gaseous NCO, name: the neutral radical of the isocyanato ligand; ωB97M-V//ωB97X-D3(BJ); N 2p weight in the hole orbital created by vertical ionization: 59 %; O 2p weight in the hole orbital created by vertical ionization: 32 %; C 2p weight in the hole orbital created by vertical ionization: 7 %; r_rms of the orbital vacated on vertical ionisation: 1.4 Å
Cu (Fm-3m), free-standing 0.72 nm thick (100) film, 4 atomic layers, with 7.8 H atoms/nm² adsorbed in an ordered layer on the top face; RPBE on rescaled r2SCAN geometries (remark: not checked against measurements); E_ads per H atom (vs. ½ H2, negative = exothermic, ZPE excluded): 0.06 eV
hexagonal Ru (ruthenium metal) (P63/mmc), tensile axis ∥ [10-11], all other σij = 0; r2SCAN; energy relative to the unstrained structure at 1% tensile strain: 2.0 meV per atom; energy relative to the unstrained structure at 2.5% tensile strain: 12.4 meV per atom; energy relative to the unstrained structure at 5% tensile strain: 46.7 meV per atom; energy relative to the unstrained structure at 7.5% tensile strain: 96.4 meV per atom; energy relative to the unstrained structure at 8.8% tensile strain: 124.8 meV per atom; energy relative to the unstrained structure at 10% tensile strain: 154.3 meV per atom
the gas-phase ion-pair formation e⁻ + GaMe(AsH3) → Ga(AsH3)⁺ + CH3⁻ + e⁻; r2SCAN-D4//ωB97X-D3(BJ) (remark: not checked against measurements); thermochemical threshold Eth(0 K): 8.06 eV
Si-O hydrolysis step in acidic wet etching of SiO2 (modeled by the Si(OH)2F-OSiH3 cluster) with aqueous H3O⁺, no further explicit waters, etchant at 1 mol/L, associative path; LC-ωPBE-D3(BJ)/SMD//B3LYP-D4 (remark: this method missed its lab check; the change with temperature is unreliable; with so few waters the separated reactants lie too high, so the etchant seems too reactive); base-10 logarithm of the per-bond Eyring rate in s⁻¹ at 80 °C and an etchant concentration of 1 mol L⁻¹: -0.7; base-10 logarithm of the per-bond Eyring rate in s⁻¹ at 160 °C and an etchant concentration of 1 mol L⁻¹: 0.6
Al(CH3C(O)CHC(O)CH3)I2 adsorbed at the Al/Rh-terminated (110) face of RhAl, acac: acetylacetonate; r2SCAN+rVV10//rev-vdW-DF2 (remark: the same calculation in rev-vdW-DF2 missed its lab check; an adsorbate has partly split; some starts fell apart, so it may be short-lived); energy of adsorption (negative = exothermic): -3.46 eV; ΔE_form, energy zero set by solid Al and CH4, H2O, HI and H2 gases: -1.59 eV
Ni on the Si site at the (110) twin boundary in MnP-type NiSi, solute coverage of 1.47 nm⁻²; r2SCAN + Landauer transport (remark: this method missed its lab check on pure metals' clean boundaries; may not be converged); excess specific resistance relative to the clean boundary: 0.14 fΩ m²; areal resistance: 1.31 fΩ m²; electron reflection coefficient R (mean): 44.2 %; area-normalized Landauer conductance: 0.3377 ×10¹⁵ S/m²
α-molybdenum ditelluride, point defect As_Mo; DD-RSH-CAM; nearest-neighbour As–Te distance, charge state +1: 2.69 Å; As off-site displacement, q = +1: 1.01 Å; nearest-neighbour As–Te distance, charge state 0: 2.68 Å; As off-site displacement, q = 0: 0.98 Å; nearest-neighbour As–Te distance, charge state -1: 2.68 Å; As off-site displacement, q = -1: 0.95 Å